Calculated properties

CaNiGa6 (space group P4/mmm), neutral missing Ga atom (5-fold site), 32-atom host supercell, chemical potentials taken from the elemental phases; HSE06 (remark: doubtful: it includes the strain energy of another functional's geometry); formation enthalpy: 0.71 eV
Sc4InC2S (space group P-6m2), neutral N interstitial, 32-atom cell, from the pure elements; r²SCAN; formation enthalpy: -0.40 eV
HfAu2 (space group I4/mmm), neutral missing Au atom, Hf-rich environment, 27 atoms per supercell; r²SCAN; formation enthalpy: 0.49 eV
Pt4AuCu (space group P4/mmm), neutral missing Cu atom, 24-atom host supercell, chemical potentials taken from the elemental phases; MACE-MPA-0 (machine-learned potential); formation enthalpy: 1.49 eV
CuZn2GaSe4 (space group R3m), neutral Zn-on-Cu antisite, 32-atom cell, from the pure elements; PBEsol; formation enthalpy: -0.63 eV
In2GaSb3 (space group Cm), neutral Sb self-interstitial, 30-atom host supercell, chemical potentials taken from the elemental phases; PBEsol (remark: doubtful); formation enthalpy: 2.06 eV
CaPt4P2 (space group P42/mnm), neutral P vacancy, 28-atom cell, from the pure elements; PBEsol; formation enthalpy: 1.90 eV
TiNi9Sb2 (space group P4/mmm), neutral Sb antisite on the Ti site, 48-atom host supercell, chemical potentials taken from the elemental phases; PBEsol; formation enthalpy: 1.45 eV
MgPtPdAg (space group Pmmm), neutral Ag-on-Pt antisite, 32-atom cell, from the pure elements; SevenNet-l3i5 (machine-learned potential); formation enthalpy: 0.64 eV
Sr2Pd4As3 (space group C2), neutral missing As atom (4-fold site), 36-atom host supercell, chemical potentials taken from the elemental phases; PET-MAD-S 1.6 (machine-learned potential); formation enthalpy: 2.89 eV
Ta2WMo2S10, neutral missing S atom (next to 3 Mo) in a sheet, 30-atom host supercell, chemical potentials taken from the elemental phases; PET-OMat-S (machine-learned potential); formation enthalpy: 3.19 eV
Y3Sc4N7 (space group R-3m), neutral missing Y atom (site 2 of 2), 42-atom host supercell, chemical potentials taken from the elemental phases; r²SCAN; formation enthalpy: 9.21 eV
Y5AgCu2 (space group I4/mcm), neutral C interstitial, 32-atom host supercell, chemical potentials taken from the elemental phases; SevenNet-l3i5 (machine-learned potential); formation enthalpy: -0.28 eV
AlPSiS, neutral Si vacancy in a sheet, 48-atom cell, from the pure elements; HSE06 (remark: doubtful: it includes the strain energy of another functional's geometry); formation enthalpy: 2.17 eV
La2AlGe2 (space group P4/mbm), neutral Al antisite on the Ge site, 30-atom host supercell, chemical potentials taken from the elemental phases; r²SCAN; formation enthalpy: 0.62 eV
Nb2W4Mo3 (space group P-3m1), neutral W antisite on the Mo site (next to 8 W), 36-atom host supercell, chemical potentials taken from the elemental phases; PBEsol; formation enthalpy: -0.06 eV
Sn2PtSe6 (space group P-31m), neutral Pt antisite on the Sn site, 27-atom host supercell, chemical potentials taken from the elemental phases; SOGGA (remark: doubtful: it includes the strain energy of another functional's geometry); formation enthalpy: 0.13 eV
Ti2Ru (space group Cmcm), neutral Ru vacancy, 36-atom cell, Ti-rich; PBEsol; formation enthalpy: 1.61 eV
Sn3Ge4Si5 (space group P1), neutral missing Si atom (next to 2 Ge, 1 Si and 1 Sn), 24-atom host supercell, chemical potentials taken from the elemental phases; PBEsol; formation enthalpy: 1.48 eV
Si8C7Ge (space group F-43m), neutral C antisite on the Si site (4-fold site), 64-atom host supercell, chemical potentials taken from the elemental phases; r2SCAN+rVV10; formation enthalpy: 5.32 eV
ScHfTaO6 (space group P42nm), neutral missing Ta atom, 36-atom host supercell, chemical potentials taken from the elemental phases; PBEsol; formation enthalpy: 18.27 eV
Pt5Al (space group P-62m), neutral H interstitial, Al-rich environment, 36 atoms per supercell; LDA (remark: doubtful: it includes the strain energy of another functional's geometry); formation enthalpy: 0.04 eV
TiAuAl2 (space group P4/mmm), neutral missing Au atom, 32-atom host supercell, chemical potentials taken from the elemental phases; SevenNet-l3i5 (machine-learned potential); formation enthalpy: 1.76 eV
Ca2Cu4Si3P (space group P4mm), neutral Cu-on-Si antisite (site 3 of 3), 40-atom cell, from the pure elements; r2SCAN+D4; formation enthalpy: 1.03 eV